First-principles data

According to LDA, a sheet of β-MgCl2 (space group P-3m1) (2 layers) has a calculated direct gap E_g,dir of 5.612 eV. In the lab, bulk MgCl2 (R-3m) shows a band gap of 9.2 eV.

According to r²SCAN, a neutral Ge monovacancy (V_Ge) in zinc-blende Si0.5Ge0.5 (32-atom cell) (remark: doubtful) has a net spin magnetic moment per cell of 2 μB.

According to MACE-MPA-0 (machine-learned potential), gamma AlTi has an enthalpy of mixing ΔH_mix with respect to pure Fm-3m aluminum and Fm-3m titanium of -442.1 meV atom⁻¹.

At the GGA-PBE level, the (11-20) surface of CuGaPCl (space group R3m) (5.8 Å film) shows an average nearest-neighbor distance of 2.263 angstrom, an extent of the slab's atomic coordinates along the surface normal of 4.480 angstrom and a closest atom–atom distance of 2.200 angstrom.

At the GGA-PBE level, Cr2NiTe4 (space group C2/m) shows an a-axis lattice constant of 13.47 angstrom, a b lattice parameter of 3.952 angstrom, a lattice parameter c of 6.827 angstrom, a density of 7.050 g/cc, an average nearest-neighbor distance of 2.691 angstrom and a lattice parameter β (conventional cell) of 119.2 deg.

At the RPBE level, the (100) surface of Sr2MgB2O6 (space group C2/m) (7.9 Å film) shows an ionization potential of 3.9 eV.

At the GGA-PBE level, the (0001) surface of A-type Y2O3 (space group P-3m1) (17.7 Å film) shows an average nearest-neighbor distance of 2.278 angstrom, an extent of the slab's atomic coordinates along the surface normal of 16.02 angstrom and a closest atom–atom distance of 2.200 angstrom.

According to MACE-MPA-0 (machine-learned potential), Ta2TiSi6 (space group C222) has a lowest zone-centre optic mode frequency (negative when imaginary) of 123.1 cm⁻¹.

According to GGA-PBE, a neutral Mg antisite on the Zn site (Mg_Zn) in ordered Mg0.5Zn0.5O (space group P3m1) (36-atom cell, from the pure elements) has a defect formation energy of -2.4 eV.

According to PET-OMat-S (machine-learned potential), a neutral Si vacancy (V_Si) in Si (space group Ia-3) (32-atom cell, from the pure elements) has a defect formation energy of 2.0 eV. In the lab, Si (Fd-3m) shows a vacancy formation energy of 3.6 eV (EPR).

According to GGA-PBE, the (001) surface of monoclinic NiP2 (space group C2/c) (14.5 Å film) (remark: doubtful: it includes the strain energy of another functional's geometry) has an E_surf of 1.6 J m⁻².

At the LDA level, a neutral Sb monovacancy (V_Sb) in SbOBr (space group P4/nmm) (24-atom cell) shows a calculated largest gap near E_F of 1.589 eV and a calculated energy gap between occupied and unoccupied states of 0.000 eV.